DFT results

YAG (Al<sub>5</sub>O<sub>12</sub>Y<sub>3</sub>), gold substituting for yttrium by HSE → zero phonon line (hole capture at charge -2) 3.58 eV, relaxation energy (hole capture at charge -2) 1.25 eV, mean phonon energy (hole capture at charge -2) 54 meV, lower bound on the Huang Rhys factor (hole capture at charge -2) 23.0, classical barrier to nonradiative capture (hole capture at charge -2) 1.09 eV, emission peak if radiative (hole capture at charge -2) 2.33 eV
ordered ZnSe<sub>0.25</sub>S<sub>0.75</sub> [P-43m], ruthenium at an interstitial site, chemically ordered alloy by DD-RSH-CAM (remark: a lower state may be missing; this method missed its lab check on levels) → zero phonon line (electron capture at charge +2) 2.09 eV, relaxation energy (electron capture at charge +2) 0.55 eV, mean phonon energy (electron capture at charge +2) 24 meV, lower bound on the Huang Rhys factor (electron capture at charge +2) 23.0, classical barrier to nonradiative capture (electron capture at charge +2) 1.07 eV, emission peak if radiative (electron capture at charge +2) 1.54 eV
ordered In<sub>0.25</sub>Al<sub>0.75</sub>P [P-43m], lead substituting for indium, chemically ordered alloy by HSE (remark: a lower state may be missing; this method missed its lab check on levels) → zero phonon line (hole capture at charge 0) 1.81 eV, relaxation energy (hole capture at charge 0) 0.22 eV, mean phonon energy (hole capture at charge 0) 41 meV, lower bound on the Huang Rhys factor (hole capture at charge 0) 5.4, classical barrier to nonradiative capture (hole capture at charge 0) 2.87 eV, emission peak if radiative (hole capture at charge 0) 1.59 eV
ordered Mg<sub>0.5</sub>Zn<sub>0.5</sub>O [Pmc2<sub>1</sub>], niobium substituting for zinc, chemically ordered alloy by r²SCAN with HSE06 band edges (remark: an unsure finite-size correction) → zero phonon line (hole capture at charge +2) 2.28 eV, relaxation energy (hole capture at charge +2) 1.15 eV, mean phonon energy (hole capture at charge +2) 72 meV, lower bound on the Huang Rhys factor (hole capture at charge +2) 15.9, classical barrier to nonradiative capture (hole capture at charge +2) 0.28 eV, emission width at 300 K (hole capture at charge +2) 0.72 eV